Simulation summary

r2SCAN meta-GGA predicts that SnSi2Ge3 (Cm) (+1% biaxial strain in the (001) plane) has a volume of 23.9 Å³/atom.